With r²SCAN, we obtain for TcTa3S6 (P6_322) a calculated band gap of 0.00 eV.

Calculations on K2HgSe (Fm-3m) with r2SCANh yield a calculated band gap of 2.66 eV.

With r2SCAN+rVV10, we obtain for Re2Mo2Ta4O23 (R32) a calculated band gap of 1.61 eV.

Calculations on MoTeO6 (P21/c) with HSE yield a calculated band gap of 3.08 eV.